[PBEsol] Sr4Au4As3P (Imm2): B0 = 44 GPa
[rVV10] Pb₂Sn₂S₂TeSe (Pm, monoclinic): average volume per atom = 30.0 Å³ per atom
[SevenNet-0 (machine-learned potential)] CsClF (I4/mmm): average volume per atom = 30.1 Å³ per atom
[PET-MAD-S 1.6 (machine-learned potential)] Au₃VTe₄ (gold vanadium telluride) (P4̄3m, cubic): average volume per atom = 30.3 Å³ per atom
[vdW-DF3-opt1] 1T-HfSe₂, +0.8% axial strain in the [11̄00] direction (remark: without LO-TO splitting): ω_max(Γ) = 215 cm⁻¹
[HISS+SOC] AlGa₂N₂Sb (Cm, monoclinic): calculated band gap = 0.00 eV
[PBEsol] Au₂In intermetallic (Cmcm, orthorhombic), in the Li₂In lattice: mean NN distance = 2.796 angstrom, Au-site bond distance averaged over the first neighbor shell = 2.973 angstrom
[HSE06] pyrite-type TiO2 (Pa-3): calculated Eg^dir = 3.318 eV [experimental value: TiO2 (anatase, I41/amd): smallest direct gap = 3.5 eV]